At the DFT-PBEsol level, rhombohedral KCu3O2 in No. 166 (at the lattice parameters of AgCu3O2) (remark: doubtful) shows a ⟨d_NN⟩ (K site, 2-fold coordination) of 2.309 Å.

According to DFT-PBEsol, monoclinic InKH2O2 in No. 5 has a ⟨d_NN⟩ (K site, 2-fold coordination) of 2.690 Å.